DFT results

Formula	Space group	Functional	Remark	Electron effective mass [m_e]
BeZnTe2	P3m1	r2SCAN	-	0.36
AuBiW$_{2}$O$_{8}$	P$\bar{1}$, no. 2	PBEsol	-	1.13
LiRbHgTe	F$\bar{4}$3m, no. 216	TASK	-	0.40
In2HfCl2Br4	C2/m	PBEsol	doubtful	1.26
Ca$_{2}$BiSbO$_{6}$	C2/m, no. 12	PBEsol	-	0.57
ZrNbO4F	P2221	r2SCAN	doubtful	1.75
LuBr$_{2}$Cl	P1, no. 1	GAM	doubtful	1.46
Ca$_{2}$HfOS$_{3}$	Immm, no. 71	PBEsol	-	0.42
Ge$_{2}$AlTaO$_{6}$	R$\bar{3}$m, no. 166	AM05	-	0.51
Na$_{3}$TaSe$_{2}$S$_{2}$	Fmm2, no. 42	PBEsol	-	0.99
Cd$_{4}$Zn$_{3}$Te$_{7}$	R3m, no. 160	PBEsol	-	0.07
AgTlTe	P4/nmm, no. 129	PBEsol	-	0.14